Crystal & Space group & Case & experiment & Theory & Result \\
\hline
ordered Ga0.5Al0.5Sb & R3m & gap: own, wavelength: 589, thickness: 500 & - & r2SCAN meta-GGA & calculated height of the onset of absorption above the band gap 0.10 eV; calculated Kane energy of the transition across the least direct gap 8.44 eV; refractive index at 589 nm 4.17; birefringence at 589 nm 0.028 \\
CaB2C6 & Fmm2 & gap: HSE06, wavelength: 589, thickness: 500 & - & an independent-particle absorption spectrum (r2SCAN, shifted to HSE06's gap) & calculated height of the onset of absorption above the band gap 0.00 eV; refractive index at 589 nm 3.13; birefringence at 589 nm 1.882 \\
Y2TiWO8 & C2 & gap: HSE06, wavelength: 589, thickness: 500 & - & an independent-particle absorption spectrum (r2SCAN, shifted to HSE06's gap) & calculated height of the onset of absorption above the band gap 0.36 eV; refractive index at 589 nm 2.17; birefringence at 589 nm 0.126 \\
Na3BiO4 & P2/c & gap: HSE06, wavelength: 589, thickness: 500 & - & an independent-particle absorption spectrum (r2SCAN, shifted to HSE06's gap) & calculated height of the onset of absorption above the band gap 0.32 eV; refractive index at 589 nm 2.01; birefringence at 589 nm 0.102 \\
YMoO3 & Pnma & gap: HSE06, wavelength: 589, thickness: 500 & - & an independent-particle absorption spectrum (r2SCAN+U, shifted to HSE06's gap) & calculated height of the onset of absorption above the band gap 0.30 eV; refractive index at 589 nm 2.35; birefringence at 589 nm 0.105 \\
MgAl10O16 & R3m & gap: HSE06, wavelength: 193, thickness: 500 & MgAl10O16 (spinel, Fd-3m): refractive index 1.729 (at 589 nm, synthetic, MgO.5Al2O3) & an independent-particle absorption spectrum (r2SCAN, shifted to HSE06's gap) & calculated height of the onset of absorption above the band gap 0.41 eV; refractive index at 193 nm 1.84; birefringence at 193 nm 0.005 \\
AgMg2InTe4 & I-42m & gap: HSE06, wavelength: 589, thickness: 500 & - & an independent-particle absorption spectrum (r2SCAN+rVV10, shifted to HSE06's gap) & calculated height of the onset of absorption above the band gap 0.02 eV; refractive index at 589 nm 3.00; birefringence at 589 nm 0.067 \\
TiSn2O6 & P42/mnm & gap: G0W0, wavelength: 589, thickness: 500 & - & an independent-particle absorption spectrum (r2SCAN, shifted to G0W0's gap) & calculated height of the onset of absorption above the band gap 0.87 eV; refractive index at 589 nm 2.09; birefringence at 589 nm 0.119 \\
Al2GeTe & I-42d & gap: HSE06, wavelength: 589, thickness: 500 & - & an independent-particle absorption spectrum (r2SCAN, shifted to HSE06's gap) & calculated height of the onset of absorption above the band gap 0.71 eV; refractive index at 589 nm 3.65; birefringence at 589 nm 0.019 \\